Computed values

| Compound | Symmetry | Case | Functional | Surface energy γ [J/m2] |
|---|---|---|---|---|
| tetragonal InBi | P4/nmm, no. 129 | (001) facet, 9.8 Å thick film | PET-OMAD-S (machine-learned potential) | 0.23 |